DFT results

At the DFT (LDA) level, Sr2W3O8 [C2/m] (remark: doubtful: a missing or small moment may come from starting with too little spin, or none) shows a DOS within ~0.4 eV of EF of 0.147 states/eV per atom.

According to WC, anticotunnite Mg2Ge has a DOS within ~0.4 eV of EF of 0.210 states/eV per atom.

According to DFT-PBEsol, ZrRuCoGe [P42/mmc] has a DOS within ~0.4 eV of EF of 0.481 states/eV per atom, a spin polarization around the Fermi energy of 15.63 %, a largest atomic spin magnetic moment of 0.900 μ_B and a ΔE vs. F-43m order of -15.92 meV/atom.

At the DFT-r2SCAN level, FeCo5Ga6 [Immm] shows a DOS within ~0.4 eV of EF of 0.406 states/eV per atom.